{"formula": "AlZnCuIr", "sg": "I-4m2", "xc": "HSE06", "lowest optical phonon at the zone centre (negative if imaginary) [cm⁻¹]": 93.51}
{"formula": "NiPtNb2", "sg": "P4/mmm", "xc": "PET-OMat-S (machine-learned potential)", "lowest optical phonon at the zone centre (negative if imaginary) [cm⁻¹]": 113.0}